Computed values

Compound & Symmetry & Case & Functional & Result & experiment \\
\hline
BaAu3Ga4 & P4/mmm & - & DFT-PBE & mass density 9.359 g/cc; average distance from each atom to its closest neighbor 2.787 Å; a 4.565 Å; cell length c 8.576 Å; d$_{avg}$ (Au site to first-shell neighbours) 2.711 Å & - \\
tetragonal Hf$_{2}$Ir$_{3}$Pt$_{3}$B$_{2}$ & P4mm, No. 99 & - & DFT-PBE & mass density 17.01 g/cc; average distance from each atom to its closest neighbor 2.228 Å; a 3.971 Å; cell length c 9.538 Å; d$_{avg}$ (Ir site to first-shell neighbours) 2.111 Å & - \\
CaBaZr2O6 & P4/mmm & - & DFT-PBE & mass density 5.178 g/cc; average distance from each atom to its closest neighbor 2.249 Å; a 4.182 Å; cell length c 8.359 Å; Ba-site bond length averaged over the 12 nearest neighbours 2.998 Å & - \\
Mn5Pt3Ni2 & P4/mmm & - & DFT-PBEsol & mass density 12.14 g/cc; average distance from each atom to its closest neighbor 2.584 Å; a 2.852 Å; cell length c 16.43 Å; Mn-site bond length averaged over the 12 nearest neighbours 2.687 Å & - \\
monoclinic Hf$_{3}$Ta$_{5}$Si$_{8}$ & Pm, No. 6 & - & DFT-PBE & mass density 10.74 g/cc; average distance from each atom to its closest neighbor 2.533 Å; a 6.647 Å; lattice parameter b 3.803 Å; cell length c 10.18 Å; ∠(a, c) of the conventional cell 90.35 deg & - \\
rhombohedral RuNiGe$_{4}$ & R$\bar{3}$m, No. 166 & - & DFT-r2SCAN & mass density 7.768 g/cc; average distance from each atom to its closest neighbor 2.472 Å; a 4.063 Å; cell length c 20.20 Å; Ge-site bond length averaged over the 10 nearest neighbours 2.733 Å & - \\
hexagonal diamond Si & P63/mmc & - & DFT-PBEsol & mass density 2.328 g/cc; average distance from each atom to its closest neighbor 2.348 Å; a 3.825 Å; cell length c 6.325 Å; minimum nearest-neighbour distance for Si 2.348 Å & a = 3.8, c = 6.28 Å (δ, hP4, metastable, decompressed from β-Si); Si (diamond, Fd-3m): density = 2.329 g/cm³ (300 K) \\
rhombohedral Hf$_{3}$CN & R3m, No. 160 & - & DFT-PBEsol & mass density 13.28 g/cc; average distance from each atom to its closest neighbor 2.240 Å; a 3.237 Å; cell length c 23.20 Å; d$_{avg}$ (Hf site to first-shell neighbours) 2.260 Å & - \\
cubic GdPd$_{3}$ & Pm$\bar{3}$m, No. 221 & under biaxial strain of +1.6% in the (110) plane & DFT-PBEsol & mass density 11.48 g/cc; average distance from each atom to its closest neighbor 2.844 Å; shortest center-to-vertex distance in the Pd coordination polyhedron 2.844 Å; distance from Pd to its farthest first-shell neighbor 2.927 Å; strain perpendicular to the (110) plane -1.291 % & - \\
In2GaAlP4 & P3m1 & - & DFT-PBE & mass density 3.956 g/cc; average distance from each atom to its closest neighbor 2.451 Å; a 4.043 Å; cell length c 13.35 Å; P-site bond length averaged over the 4 nearest neighbours 2.487 Å & - \\
FeSi2 & Fmmm & - & DFT-PBEsol & mass density 5.152 g/cc; average distance from each atom to its closest neighbor 2.384 Å; a 4.697 Å; lattice parameter b 7.824 Å; cell length c 7.858 Å; Si-site bond length averaged over the 15 nearest neighbours 2.741 Å & FeSi2 (Cmce): density = 5.06 g/cm³ (X-ray) \\
Ba2CuWO6 & I4/mmm & - & DFT-r2SCAN & mass density 7.577 g/cc; average distance from each atom to its closest neighbor 2.108 Å; a 5.552 Å; cell length c 8.787 Å; Cu-site bond length averaged over the 6 nearest neighbours 2.151 Å & - \\
hexagonal WBiBr & P$\bar{6}$m2, No. 187 & - & rev-vdW-DF2 & mass density 11.18 g/cc; average distance from each atom to its closest neighbor 2.803 Å; a 3.271 Å; cell length c 15.15 Å; Bi-site bond length averaged over the 3 nearest neighbours 2.913 Å & - \\
rock-salt YSb & Fm$\bar{3}$m, No. 225 & - & DFT-PBE & mass density 5.859 g/cc; average distance from each atom to its closest neighbor 3.102 Å; a 6.204 Å; Sb-site bond length averaged over the 6 nearest neighbours 3.102 Å & density = 5.97 g/cm³ (cubic), a = 6.165 Å (NaCl type) \\
tetragonal Ba$_{2}$ZrRuO$_{6}$ & P4/mmm, No. 123 & - & DFT-PBE & mass density 6.550 g/cc; average distance from each atom to its closest neighbor 2.217 Å; a 4.153 Å; cell length c 8.275 Å; Ru-site bond length averaged over the 6 nearest neighbours 2.055 Å & - \\
tetragonal PbAl$_{2}$ZrO$_{6}$ & P4/mmm, No. 123 & - & DFT-r2SCAN & mass density 7.319 g/cc; average distance from each atom to its closest neighbor 1.986 Å; a 3.695 Å; cell length c 7.453 Å; Zr-site bond length averaged over the 12 nearest neighbours 2.501 Å & - \\